First-principles data

Compound, System, Theory, Remark, Adsorption energy E_ads (negative = exothermic) [eV]
"InCl3 on mono-Cl-terminated Si(100)-(2×1), both dimer atoms carrying one Cl each", "coverage 0.85 per nm², intact", RPBE-D3//r2SCAN+rVV10, "not checked against measurements; counts from the monomer, though the vapour can be largely dimers", -0.36
CoCp(CO)2 adsorbed on amorphous InGaZnO4 with 6.9 OH per nm², "coverage 0.86 per nm², intact", rev-vdW-DF2//r2SCAN+rVV10, "not checked against measurements; one small patch, and a learned potential made the glass; the surface is metastable, as it has a lower form", -0.76